trigonal Y₃PdIn₂Al₃ [P31m], Hᵢ[0] center, 27-site supercell, all Δμ = 0 relative to the elemental phases by r2SCAN+rVV10 → formation energy 0.00 eV
trigonal Cd₂Zn₄S₃Te₃ [P3m1], Vac_S[0] center (next to 4 Zn), 48-site supercell, all Δμ = 0 relative to the elemental phases by DFT-r2SCAN → formation energy 3.47 eV
monoclinic Zr₅TaSb₂ [C2/c], Vac_Ta[0] center, 32-site supercell, all Δμ = 0 relative to the elemental phases by PET-OMAD-S (machine-learned potential) → formation energy 1.84 eV
monoclinic MgAu₆Zn₅ [C2/m], Vac_Zn[0] center (site 3 of 3), 24-site supercell, all Δμ = 0 relative to the elemental phases by PET-OMAD-S (machine-learned potential) → formation energy 0.90 eV
AuAg14Zn [Amm2], neutral Ag vacancy (site 3 of 7), 32-atom cell, from the pure elements by DFT-PBEsol → formation energy 0.86 eV
triclinic SnGe₄Si [P1], Vac_Sn[0] center (next to 4 Ge), 24-site supercell, all Δμ = 0 relative to the elemental phases by DFT-HSE06 (remark: doubtful: it includes the strain energy of another functional's geometry) → formation energy 2.68 eV
monoclinic La₂CoPtO₆ [P2₁/c], Hᵢ[0] center, 40-site supercell, all Δμ = 0 relative to the elemental phases by DFT-r2SCAN → formation energy 1.23 eV
rhombohedral Y₄Ag₃Ga [R3̄m], Vac_Y[0] center (next to 7 Ag and 1 Ga), 32-site supercell, all Δμ = 0 relative to the elemental phases by DFT-r2SCAN → formation energy 2.14 eV